First-principles data

- reaction Al(N(CH3)2)(CH3)* → Al(CH3)* + N(CH3)2* on Mo(111): harmonic transition-state theory on RPBE//rev-vdW-DF2 log10 of the forward rate constant in s⁻¹ (200 °C) 10.1, log10 of the forward rate constant in s⁻¹ (300 °C) 10.7, log10 of the forward rate constant in s⁻¹ (400 °C) 11.1, log10 of the backward rate constant in s⁻¹ (300 °C, per site at unit coverages) 11.4
- wurtzite GaN (P6₃mc), Rh_Ga center, most stable geometry for each charge state: HSE06 (remark: not checked against measurements) relaxation volume (charge -1, Fermi level at the valence band top) 6.2 Å³, relaxation volume (charge -1, Fermi level at the conduction band bottom) 0.1 Å³, slope of the formation energy with tensile biaxial strain in the (001) plane (charge -1, Fermi level at the valence band top) -90 meV/%, slope of the formation energy with tensile strain under uniaxial stress along [100] (charge -1, Fermi level at the valence band top) -31 meV/%
- gaseous AlOI, name: iodooxoaluminium: CCSD(T)//ωB97X-D3(BJ) (remark: not checked against measurements) vertical ionization energy 9.89 eV, adiabatic ionization energy 9.64 eV, vertical electron affinity 0.91 eV, adiabatic electron affinity 1.80 eV, anion vertical detachment energy 2.48 eV
- gaseous VBr4, name: vanadium tetrabromide: ωB97X-D3(BJ) Hirshfeld charge on the V atom 0.23 e, Hirshfeld charge on each Br atom -0.06 e, Hirshfeld spin population on the V atom 0.97, Hirshfeld spin population on each Br atom 0.01
- wurtzite AlN with Sc on 4.17% of the cation sites, stress-free, one quasi-random Al46Sc2N48 cell: r²SCAN+rVV10 (remark: this method missed its lab check) optical permittivity perpendicular to c 4.29, optical permittivity along c 4.49
- amorphous InGaZnO4, O atom (bonded to 1 In and 2 Ga; 3.76 Å from the defect) at an O vacancy (charge +2; the missing O was bonded to 2 In and 2 Zn; nearest metals Zn at 2.0 Å, In at 2.2 Å, In at 2.5 Å, Zn at 2.6 Å and Ga at 3.1 Å): LAK on r²SCAN geometries (remark: such values missed their lab check; a learned potential made the glass; includes a lasting rearrangement of the glass) quadrupole coupling C_Q of ¹⁷O 4.67 MHz
- V_O close to the interface in SiO₂/Si(001) model 2, 5.2 Å into the amorphous SiO₂ from interface 1, site bonded to 2 Si, EF at the VBM of Si, vs. O₂ molecules: HISS (remark: one site in one model; not checked against measurements) formation energy (charge +2) 7.01 eV, formation energy (charge +1) 7.68 eV, formation energy (charge 0) 6.25 eV
- the (32-53) twin boundary in WC-type WC: r²SCAN radius of the largest interstitial hole, to the nearest nucleus 2.04 Å
- a 5-layer stack of WS2 in AbA CaC AbA BcB CbC stacking, sites lettered from the bottom, anions in capitals: r²SCAN+rVV10 (remark: not checked against measurements) conduction band minimum relative to the vacuum above (at 0.53 of the way from Γ to K) -4.124 eV, share of the conduction band minimum on layer 1 from the bottom 13 %, share of the conduction band minimum on layer 2 from the bottom 40 %, share of the conduction band minimum on layer 3 from the bottom 30 %, share of the conduction band minimum on layer 4 from the bottom 14 %, share of the conduction band minimum on layer 5 from the bottom 4 %
- corundum (Al₂O₃), Inᵢ center, in the lowest-energy configuration along its migration path: HSE06 (remark: not checked against measurements) lowest principal value of the elastic dipole (positive if it expands the crystal) (charge +3, Fermi level at the valence band top) 20.3 eV, middle principal value of the elastic dipole (positive if it expands the crystal) (charge +3, Fermi level at the valence band top) 25.6 eV, highest principal value of the elastic dipole (positive if it expands the crystal) (charge +3, Fermi level at the valence band top) 62.2 eV
- bare Ru(0001), reaction [C4H7O]* + HfI4 → I* + [C4H7O]HfI3* at a full inhibitor layer of butanal (bound by butanal → C4H7O* + ½ H2; 3.8 per nm²), 1.57 nm² cell, gas at 10 Pa: transition-state theory on r²SCAN+rVV10 (remark: not checked against measurements; from a constrained structure, not a true saddle; the top may be a constrained point on the way into the layer; with estimated vibrations) Arrhenius activation energy of the reaction from the adsorbed state (250 °C) 0.32 eV, log10 of the prefactor of the reaction from the adsorbed state in s⁻¹ (250 °C) 13.0, log10 of the rate constant of the reaction from the adsorbed state in s⁻¹ (250 °C) 9.9, log10 of the reverse rate constant in s⁻¹ (250 °C) -0.6, log10 of the forward rate per site in s⁻¹, ignoring the reverse reaction (250 °C) 1.0
- alpha-quartz SiO₂ (P3₂21), Znᵢ center, in the lowest-energy configuration along its migration path: HSE06 (remark: not checked against measurements) lowest principal value of the elastic dipole (positive if it expands the crystal) (charge +2, Fermi level at the valence band top) -1.3 eV, middle principal value of the elastic dipole (positive if it expands the crystal) (charge +2, Fermi level at the valence band top) -0.1 eV, highest principal value of the elastic dipole (positive if it expands the crystal) (charge +2, Fermi level at the valence band top) 3.4 eV
- intermediate species in the formation of WH(BH₂O)F₄ from WOF₄ and BH₃ by gas-phase addition, singlet state, after bond formation but before bond cleavage: ωB97X-D3(BJ) B-H distance (bond that the reaction breaks) 1.33 Å, B-H Mayer bond order (bond that the reaction breaks) 0.52, W-H distance (bond that the reaction forms) 1.92 Å, W-H Mayer bond order (bond that the reaction forms) 0.44, B-O distance (bond that the reaction forms) 1.54 Å, B-O Mayer bond order (bond that the reaction forms) 0.64
- dimerized Si(100) (2×1) with a monolayer of H, one on each dimer atom, surface Si atom (bonded to H and Si, and to 2 O of the adsorbate; 1.2 Å above the adsorbate-free surface's top heavy atom) beside reacted RuO4 (split into O2Ru (on Si) and 2 × O (on Si)), θ = 0.85 nm⁻²: r²SCAN ΔSCF on r²SCAN+rVV10 geometries (remark: its lab check passed, but had no case like this; other products may be lower) core-level Si 2p3/2 binding energy (from the vacuum level of the adsorbate-free surface, calibrated to one measured line) 105.66 eV, core-level Si 2p3/2 binding-energy shift (relative to the substrate's own line) 1.81 eV, initial-state part of the Si 2p3/2 shift (relative to the substrate's own line) 0.78 eV, final-state (screening) part of the Si 2p3/2 shift (relative to the substrate's own line) 1.03 eV
- amorphous Ru72B28, without spin, neighbours within 0.45 Å of the summed covalent radii: r²SCAN (remark: a learned potential made the glass) mean B-B distance 1.85 Å, mean B-Ru distance 2.25 Å, mean Ru-Ru distance 2.78 Å
- H interstitial in amorphous Ga-Zn-O (Ga:Zn = 2:1), +1 charge state, OH with O bonded to Zn×3 (2.00/2.00/2.14 Å), d(H···O) = 2.34 Å to the next O: r²SCAN (remark: a learned potential made the glass; this method's wavenumbers just missed their lab check) harmonic O-H stretch wavenumber 3675 cm-1, O-H bond length 0.970 Å, Bader charge of H 0.59 e
- Ir(111) with a quarter monolayer of O adsorbed at fcc hollows in a (2×2) pattern, surface Ir atom (bonded to 9 Ir, and to O of the adsorbate; 1.2 Å below the adsorbate-free surface's top heavy atom) beside intact adsorbed OH, θ = 0.98 nm⁻²: PBEsol ΔSCF on r²SCAN+rVV10 geometries core-level Ir 4f7/2 binding energy (from the Fermi level, calibrated to one measured line) 60.81 eV, core-level Ir 4f7/2 binding-energy shift (relative to the substrate's own line) 0.00 eV
- the reaction AlHBr2* → AlHBr* + Br* on Al-terminated Al3Ta(110): RPBE//rev-vdW-DF2 (remark: this method puts whole depositions too far uphill) reaction energy (each species adsorbed separately) 0.44 eV
- aqueous cleavage of the Si-Si bond of SiH2(OH)-SiH2PH2 (a cluster model of phosphorus-doped silicon) by HF, associative pathway, 3 additional explicit waters, etchant concentration 1 mol/L: DLPNO-CCSD(T)/CBS//B3LYP-D4 plus ωB97M-V/SMD solvation (remark: this method missed its lab check) Gibbs energy barrier at 25 °C (largest rise from the reactants or any minimum reached first) 90.8 kJ/mol, log10 of the Eyring rate per bond in s⁻¹ (25 °C, 1 mol/L of etchant) -3.1
- transition state of the gas-phase silylation Ir(MeCp)(cod) + SiH4 → Ir(SiH3)(cod) + MeCpH, singlet path, step 2 of 2; MeCpH: 1-methylcyclopentadiene, cod: 1,5-cyclooctadiene: ωB97X-D3(BJ) H-C distance (bond that the reaction forms) 1.52 Å, H-C Mayer bond order (bond that the reaction forms) 0.41
- uncovered (111) face of rhodium, Cl atom (in Cl3Ti; bonded to Ti, and to Rh of the surface; one of 2 alike) of the adsorbed product of the step TiCl4 → TiCl3* + Cl*, θ = 1.01 nm⁻²: RPBE ΔSCF on r²SCAN+rVV10 geometries (remark: not checked against measurements; the product may have lower forms) core-level Cl 2p3/2 binding-energy shift (relative to Cl bonded to Ti in gaseous TiCl4, after adding the adsorbate-free surface's work function) -2.35 eV
- decomposition of adsorbed CHCN to adsorbed CH and adsorbed CN on the W(110) surface: optB88-vdW//rev-vdW-DF2 (remark: the same calculation in rev-vdW-DF2 missed its lab check) activation barrier from the adsorbed reactant 0.33 eV
- amorphous MoO₃ surface bearing 4.1 OH groups per square nanometer, a model of the native oxide on Mo metal, tetrakis(dimethylamido)hafnium adsorbed on a full inhibitor layer of acetic acid (bound by AcOH + OH* → C2H3O2* + H2O; 4.1 per nm²), 1.46 nm² slab cell, gas phase at 10 Pa: transition-state theory on HSE06-D3(BJ)//r²SCAN+rVV10 (remark: not checked against measurements; a structure isn't fully relaxed; includes a rearrangement of the surface; one patch of a glass that a learned potential made; the reference layer relaxed to a lower form; with estimated vibrations) log10 of the equilibrium fractional coverage by the intact molecule, ignoring reactions (250 °C) -1.4
- α-CaF₂, Li_Ca center: r²SCAN with HSE06 band edges (remark: this method missed its lab check on levels) zero phonon line (electron capture at charge 0) 7.97 eV, relaxation energy (electron capture at charge 0) 3.07 eV, mean phonon energy (electron capture at charge 0) 49 meV, lower bound on the Huang Rhys factor (electron capture at charge 0) 63.2, classical barrier to nonradiative capture (electron capture at charge 0) 1.95 eV, emission width at 300 K (electron capture at charge 0) 1.06 eV